Simulation summary

Q: What does DD-RSH-CAM give for bismuth on the antimony site in Al<sub>8</sub>SbAs<sub>7</sub> [F-43m] (alloy with ordered site occupancies)?
A: The distance from the Bi atom to its nearest neighbour, Al (charge 0) is 2.63 Å and the displacement of the Bi atom from the lattice site (charge 0) is 0.01 Å.